Computed values

According to r²SCAN, hexagonal Ce2ThSi6 in P6/mmm, No. 191 has a plasma frequency ω_p of 3.24 eV, an RMS Fermi velocity of 3.65 ×10⁵ m/s, a ρ_0λ product of 19.1 ×10⁻¹⁶ Ω m², a ħω_p,min of 2.51 eV, a largest principal plasma frequency of 3.54 eV and a ρλ product along the best axis of 16.3 ×10⁻¹⁶ Ω m².